Computed values

Compound & Space group & Method & Remark & Enthalpy of formation [eV per atom] \\
\hline
Ti3Cu2NiGaAl2 & Amm2 & DFT-PBEsol & - & -0.42 \\
Au$_{2}$Bi$_{2}$CsK$_{3}$ & Pm, #6 & r²SCAN+D3(BJ)-ATM & doubtful: it includes the strain energy of another functional's geometry & -0.51 \\
PbW$_{5}$ & Cmmm, #65 & DFT-PBEsol & - & 0.56 \\
Ba2TiSnO6 & Fm-3m & DFT-r2SCAN & - & -2.94 \\